{"compound": "Mo2Ni3Pt3", "space_group": "R-3m", "system": "1 + 1 superlattice", "method": "r²SCAN", "remark": "doubtful: it includes the strain energy of another functional's geometry", "E_f [eV per atom]": 0.01}
{"compound": "Co2V2Se3S3", "space_group": "P-1, No. 2", "system": "2/2 superlattice", "method": "optPBE-vdW", "cell volume per atom [Å^3/atom]": 16.8}
{"compound": "Mg2LaSmCu4", "space_group": "P-3m1, No. 164", "system": "2/2 superlattice", "method": "GGA-PBEsol", "density of states N(E) averaged over approximately E_F ± 0.4 eV [states/eV per atom]": 1.492, "degree of spin polarisation around E_F [%]": 59.86, "maximum site-projected spin moment [μ_B]": 5.508}
{"compound": "TiMgGa", "space_group": "P63/mmc", "method": "HSE", "second-order elastic constant C33 [GPa]": 205.9, "second-order elastic constant C44 [GPa]": 76.51, "Hill-averaged Poisson ratio": 0.227, "v_L (polycrystal) [km s⁻¹]": 6.170, "aggregate shear-wave velocity V_S [km s⁻¹]": 3.665, "Debye temperature from elastic constants [K]": 470.5}
{"compound": "Sc2GeTe", "space_group": "R-3m", "method": "r²SCAN", "a [Å]": 4.017, "cell parameter along the c axis [Å]": 20.15, "crystal density [g/cm^3]": 5.133, "mean nearest-neighbour distance [Å]": 2.803, "average nearest-neighbor distance around Sc (CN = 6) [Å]": 2.869}
{"compound": "Li2Lu2Pd2SiGe", "space_group": "P3m1, No. 156", "system": "3/3 superlattice", "method": "HSE", "hole effective mass m_h* harmonically averaged over directions [m_0]": 0.193}
{"compound": "MnNi5", "space_group": "Amm2, No. 38", "method": "MACE-MPA-0 (machine-learned potential)", "Debye temperature from elastic constants [K]": 431.7}
{"compound": "Cs2BiSbTe4", "space_group": "Pm, No. 6", "system": "1/1 superlattice", "method": "PET-OMat-S (machine-learned potential)", "shear modulus (VRH average) [GPa]": 12.03, "Young's modulus (Voigt–Reuss–Hill average) [GPa]": 30.94, "Hill-averaged Poisson ratio": 0.285, "v_L (polycrystal) [km s⁻¹]": 2.689, "aggregate shear-wave velocity V_S [km s⁻¹]": 1.473, "Debye temperature from elastic constants [K]": 141.3}
{"compound": "hexagonal TiB2", "method": "WC", "density of states N(E) averaged over approximately E_F ± 0.4 eV [states/eV per atom]": 0.142}
{"compound": "NbCo2Ga", "space_group": "Fm-3m", "method": "WC", "density of states N(E) averaged over approximately E_F ± 0.4 eV [states/eV per atom]": 0.473, "degree of spin polarisation around E_F [%]": 19.36, "maximum site-projected spin moment [μ_B]": 0.983, "MAE (positive for easy axis) [meV per atom]": 0.000, "K_MCA (> 0 for an easy axis) [MJ/m³]": 0.000, "atomic orbital magnetic moment (most magnetic element) [μ_B]": 0.039}
{"compound": "beta-Co", "method": "HSEsol", "net spin moment [μB per atom]": 1.80, "measured": "saturation moment per atom 1.7 μB (fcc, approximate value)"}
{"compound": "ordered Zr0.5Ti0.5O2", "space_group": "Pmn21, No. 31", "system": "2/2 superlattice", "method": "GGA-PBEsol", "cell volume per atom [Å^3/atom]": 12.8}
{"compound": "WRh2Co", "space_group": "Ama2, No. 40", "method": "HSE", "density of states N(E) averaged over approximately E_F ± 0.4 eV [states/eV per atom]": 0.420, "degree of spin polarisation around E_F [%]": 14.12, "maximum site-projected spin moment [μ_B]": 1.983}
{"compound": "Ga2SSe2", "space_group": "I41md, No. 109", "method": "GGA-PBEsol", "conduction-band effective mass [m_0]": 0.20}
{"compound": "Er2B3C2", "space_group": "Cmmm, No. 65", "method": "SevenNet-0 (machine-learned potential)", "B_0 [GPa]": 131}
{"compound": "Cs2PtH2", "space_group": "I4/mmm, No. 139", "method": "vdW-DF2", "cell volume per atom [Å^3/atom]": 28.7}